Relaxed structures from a DFT study of Os on Ti's site in TiO2 (P42/mnm)

They can include metastable forms, forms that only their symmetry keeps from distorting, and reference structures, such as a clean host or a free molecule. Many lattices were held, and may come from another functional. Learned potentials proposed many of the starting structures, and made any amorphous part.

A supercell with the defect (96 O, 1 Os and 47 Ti atoms, charge +4), relaxed in r2SCAN:
144
Lattice="0 9.1924 8.8595 9.1924 0 -8.8595 0 9.1924 -8.8595" pbc="T T T"
O 7.792 7.793 -14.771
Ti 9.177 9.184 -14.776
O 8.315 10.1 -13.279
Ti 9.136 13.837 -11.871
O 7.781 7.781 -11.817
Ti 9.101 9.103 -11.821
Ti 4.597 9.187 -11.798
O 5.998 10.587 -11.815
O 7.809 12.392 -11.803
O 8.284 5.507 -10.336
Ti 6.892 6.898 -10.337
O 5.503 8.284 -10.336
O 3.696 10.09 -10.336
O 8.298 10.084 -10.336
Ti 6.892 11.487 -10.335
O 5.493 12.893 -10.336
O 8.306 14.675 -10.336
O 7.791 3.203 -8.858
Ti 9.19 4.611 -8.871
Ti 4.692 4.686 -8.852
O 6.009 6.009 -8.856
O 3.198 7.787 -8.858
O 7.78 7.781 -8.856
Ti 9.101 9.1 -8.852
Ti 4.585 9.175 -8.872
O 5.997 10.587 -8.858
O 7.808 12.391 -8.868
Ti 9.129 13.832 -8.8
Ti 2.299 11.491 -7.46
O 8.297 0.898 -7.382
Ti 6.903 2.306 -7.382
O 5.475 3.691 -7.393
O 3.689 5.473 -7.395
O 8.295 5.496 -7.373
Ti 2.293 6.889 -7.381
O 0.897 8.294 -7.38
O 5.494 8.294 -7.374
O 3.69 10.097 -7.389
O 8.313 10.099 -7.395
Ti 6.881 11.481 -7.384
O 5.491 12.891 -7.381
O 8.294 14.685 -7.371
Ti 6.894 16.087 -7.413
Ti 6.895 6.895 -7.318
O 5.993 1.397 -5.905
O 3.192 3.193 -5.91
O 7.798 3.201 -5.908
Ti 4.605 4.612 -5.897
O 1.396 5.992 -5.902
O 5.995 5.998 -5.901
O 3.2 7.796 -5.909
O 7.792 7.793 -5.901
Ti 4.577 9.213 -5.946
Ti 9.177 9.185 -5.897
O 1.404 10.598 -5.903
O 5.992 10.588 -5.907
O 3.191 12.385 -5.902
O 7.796 12.392 -5.905
Ti 4.604 13.804 -5.916
O 5.996 15.19 -5.912
Ti 2.297 11.49 -4.576
Ti 6.894 16.087 -4.496
O 3.691 0.906 -4.424
Ti 2.299 2.298 -4.353
Ti 6.891 2.301 -4.429
O 0.906 3.692 -4.422
O 5.492 3.7 -4.432
O 3.699 5.494 -4.432
O 8.295 5.493 -4.442
Ti 2.298 6.901 -4.429
Ti 6.894 6.894 -4.399
O 0.907 8.317 -4.419
O 5.494 8.297 -4.44
O 3.675 10.115 -4.395
O 8.296 10.091 -4.431
Ti 6.903 11.503 -4.429
O 0.92 12.868 -4.394
O 5.474 12.883 -4.42
O 3.69 14.667 -4.419
O 8.294 14.688 -4.44
O 5.494 17.487 -4.438
O 3.196 3.196 -2.951
O 1.396 6.002 -2.954
O 6 6.001 -2.954
O 7.788 7.789 -2.954
Ti 4.652 9.153 -3.013
O 7.79 12.396 -2.955
Ti 4.689 13.879 -2.962
O 6.008 15.201 -2.957
O 3.2 16.981 -2.953
Ti 0 4.616 -2.941
Ti 4.601 4.604 -2.947
O 3.201 7.813 -2.945
Ti 9.187 9.185 -2.947
O 5.98 10.59 -2.944
O 1.396 15.169 -2.947
O 1.408 10.601 -2.823
O 3.188 12.382 -2.822
Ti 2.292 2.304 -1.477
O 0.899 3.701 -1.477
O 3.702 5.497 -1.476
Ti 2.31 6.907 -1.475
Ti 6.889 6.9 -1.477
O 0.893 8.302 -1.477
O 5.481 8.308 -1.476
O 8.296 10.088 -1.477
O 3.634 10.158 -1.476
Os 2.297 11.492 -1.476
Ti 6.897 11.489 -1.477
O 0.962 12.825 -1.476
O 5.491 12.897 -1.477
O 3.704 14.68 -1.477
Ti 2.287 16.067 -1.477
O 0.894 17.484 -1.477
O 1.407 10.6 -0.13
O 3.189 12.382 -0.13
O 1.401 1.401 -0.003
O 3.195 3.196 -0.003
Ti 4.604 4.602 -0.006
O 1.396 6.003 0.001
O 6.001 6 0.001
O 3.201 7.813 -0.007
O 7.788 7.789 0.001
Ti 9.189 9.182 -0.006
O 5.98 10.59 -0.009
O 1.395 15.167 -0.008
Ti 4.652 9.152 0.062
O 3.676 10.115 1.443
O 0.92 12.867 1.443
O 0.907 3.693 1.47
O 3.699 5.494 1.478
Ti 2.297 6.897 1.476
O 0.907 8.317 1.466
O 5.494 8.297 1.488
Ti 2.298 11.491 1.623
Ti 0.031 4.578 2.915
O 1.404 10.598 2.949
O 1.397 5.993 2.951
O 3.201 7.798 2.956
Ti 4.581 9.217 2.995
Ti 0.024 13.761 2.992
Ti 2.303 6.904 4.431
O 0.898 8.297 4.427
O 1.401 10.593 5.909
